First-principles data

We ran r2SCAN+rVV10 on wurtzite ZnO with uncompensated vacancies on 6.25% of the O sites (stress-free, Zn48O45 cell, single domain) (remark: not checked against measurements) and found that its stress-form piezoelectric constant (e33) is 1.20 C/m2, its stress-form piezoelectric constant (e31) is -0.55 C/m2, its stress-form piezoelectric constant (e15) is -0.43 C/m2 and its substrate-clamped piezoelectric coefficient (e$_{31}$,f) is -1.14 C/m2.
We ran RPBE on RuSi in Pm-3m, no. 221 ([111] tensile deformation with full transverse and shear relaxation) and found that its Cauchy stress at 1% tensile strain is 1.78 GPa, its Cauchy stress at 2.5% tensile strain is 4.42 GPa, its Cauchy stress at 5% tensile strain is 8.34 GPa and its Cauchy stress at 7.5% tensile strain is 11.6 GPa.
We ran scalar-relativistic r2SCAN on an isolated pair of neutral Na and V atoms (lowest electronic state found, head-on collision, by centre-of-mass energy) (remark: not checked against measurements) and found that its r$_{min}$ at 1000 eV is 0.4111 angstrom and its r$_{min}$ at 3000 eV is 0.2577 angstrom.
We ran scalar-relativistic PBE0 on an isolated system of one neutral sodium atom and one neutral silicon atom (zero of energy at infinitely separated atoms, lowest electronic state obtained) (remark: not checked against measurements) and found that its interatomic potential at 1.4 Å is 9.675 eV, its interatomic potential at 1.5 Å is 7.020 eV, its interatomic potential at 1.6 Å is 4.948 eV, its interatomic potential at 1.8 Å is 2.000 eV, its interatomic potential at 2 Å is 0.217 eV and its interatomic potential at 2.2 Å is -0.768 eV.